DFT results

Crystal; Space group; Case; Method; Remark; Ionisation potential of the surface with Ge (vacuum level minus highest occupied level) [eV]
Si; Fd-3m; cleavage through a sheet of Ge on Si sites in the (111) plane, 3.9 Ge per nm² or 1 per 2 primitive cells of the plane, neutral cell, cut between atomic planes 2.36 Å apart, with Ge on the relaxed surface after cleaving; DFT (r2SCAN); "may depend on the slab's thickness; may be a surface state"; 5.06